Calculated properties

| formula | system | method | remark | stable charge across the gap of Si [e] |
|---|---|---|---|---|
| V_O near the Si$_4$O$_5$N$_2$/Si(001) interface | at a depth of 1.3 Å in amorphous Si$_4$O$_5$N$_2$ from interface 2, 2-fold coordinated by Si | HSE | one site in one model; shallow levels aren't counted | 0.00 |
| an O vacancy near the interface of HfO2/SiO2 on Si(001) | 1.6 Å into the amorphous SiO2 from interface 2, the first interface of SiO2 with HfO2, at a site bonded to 2 Si | r²SCAN | one site in one model; shallow levels aren't counted | 0.00 |
| V_O near the SiO$_2$/Si(001) interface | depth 0.2 Å in Si (interface 2), site coordinated by 2 Si | HSE | one site in one model; shallow levels aren't counted | 0.00 |
| interstitial H near the interface of Si2N2O on Si(001) | 4.3 Å into the amorphous Si2N2O from interface 2, bonded to 1 N at charge +1, bonded to 2 Si at charge -1 | r²SCAN | one site in one model; shallow levels aren't counted | 1 |